Computed values

## Rb4H2ClBr (P2/m), pressure: 6 GPa
PET-OMAD-S (machine-learned potential) results
lowest optical phonon at the zone centre (negative if imaginary): 21.98 cm⁻¹

## ordered Nb3Mo0.5W1.5 (Amm2)
r2SCAN meta-GGA results
lowest optical phonon at the zone centre (negative if imaginary): 85.23 cm⁻¹

## Ga2SiSe (I-42d), under biaxial strain of -1% in the (100) plane
r2SCAN meta-GGA results
lowest optical phonon at the zone centre (negative if imaginary): 72.75 cm⁻¹
mean electronic relative permittivity: 11.01
long-wavelength refractive index (mean over directions): 3.318

## Ba2CoAgC (P4/mmm), pressure: 3 GPa
r2SCAN meta-GGA results
lowest optical phonon at the zone centre (negative if imaginary): 23.15 cm⁻¹

## GeSi10C (P3m1), under biaxial strain of -0.75% in the (11-20) plane
GGA-PBEsol results
lowest optical phonon at the zone centre (negative if imaginary): 63.35 cm⁻¹

## CaZn2Sn (Fm-3m)
HSE06 hybrid DFT results
lowest optical phonon at the zone centre (negative if imaginary): 99.64 cm⁻¹

## TaCu2In (Fm-3m)
r2SCAN meta-GGA results
lowest optical phonon at the zone centre (negative if imaginary): 140.0 cm⁻¹

## CrSbF6 (R-3), [1-100], [0001] shear strain component = +1.5%
GGA-PBEsol results
lowest optical phonon at the zone centre (negative if imaginary): 87.51 cm⁻¹